Simulation summary

compound  space group  method  result  experimental value
TiVO4  I41md  r2SCAN+U  energy above the hull (EAH) 21 meV atom⁻¹; mass density 4.45 g/cm3  -
manganotantalite (manganese tantalate)  -  r2SCAN+U  energy above the hull (EAH) 0.0 meV atom⁻¹; mass density 8.00 g/cm3; E_form (SOC) -2.998 eV per atom  density = 8.003 g/cm³ (manganotantalite, given as specific gravity)
orthorhombic Ag₂GeSeS₂  Cmc2₁  r2SCAN  energy above the hull (EAH) 9 meV atom⁻¹; cohesive energy 3.29 eV per atom; mass density 5.07 g/cm3  -
tetragonal Tl₂HgSnTe₄  I4̄2m  r2SCAN+rVV10  energy above the hull (EAH) 0.0 meV atom⁻¹; cohesive energy 2.66 eV per atom; mass density 7.90 g/cm3; E_form (SOC) -0.262 eV per atom  -
YNb3S6  P63/mcm  r2SCAN  energy above the hull (EAH) 0.0 meV atom⁻¹; cohesive energy 5.76 eV per atom; mass density 4.60 g/cm3  -
monoclinic CaZrGe₂O₇  C2  r2SCAN  energy above the hull (EAH) 5 meV atom⁻¹; cohesive energy 5.90 eV per atom; mass density 4.37 g/cm3  -
hexagonal SrNb₄O₁₁  P6₃22  r2SCAN  energy above the hull (EAH) 0.0 meV atom⁻¹; cohesive energy 6.70 eV per atom; mass density 5.00 g/cm3  -
monoclinic Zn₂Si₂SbAs₃  C2  r2SCAN  energy above the hull (EAH) 32 meV atom⁻¹; cohesive energy 3.12 eV per atom; mass density 4.84 g/cm3; E_form (SOC) -0.195 eV per atom  -
trigonal BaCu₂SnS₄ (CBTS)  P3₁21  r2SCAN  energy above the hull (EAH) 0.0 meV atom⁻¹; cohesive energy 4.08 eV per atom; mass density 4.58 g/cm3; E_form (SOC) -0.966 eV per atom  BaCu2SnS4 (trigonal, P31): density = 4.574 g/cm³ (single crystal, calculated from X-ray cell)
hexagonal RbVCl₃  P6₃/mmc  r2SCAN+U+rVV10  energy above the hull (EAH) 0.0 meV atom⁻¹; mass density 3.20 g/cm3  -
trigonal YScWO₆  P3̄1c  r2SCAN  energy above the hull (EAH) 33 meV atom⁻¹; cohesive energy 6.92 eV per atom; mass density 5.99 g/cm3; E_form (SOC) -3.226 eV per atom  -
triclinic Bi₂ZnF₁₂  P1̄  r2SCAN+rVV10  energy above the hull (EAH) 0.0 meV atom⁻¹; cohesive energy 3.31 eV per atom; mass density 5.93 g/cm3; E_form (SOC) -2.075 eV per atom  -